Calculated properties

formula  symmetry  system  functional  surface energy [J/m^2]
CsCuHfSe2S  Cmcm  (130) surface  r2SCAN  0.4